Computed values

With SevenNet-0 (machine-learned potential), we obtain for ZnTa2O6 (P42/mnm) a heat of formation of -2.56 eV per atom.